Simulation summary

Calculations on Ag₅AuF₈ (I-4) with r²SCAN yield a formation energy of -1.17 eV/atom.
Calculations on CaCu₂ZnAl (Imm2) with r²SCAN yield a formation energy of -0.19 eV/atom.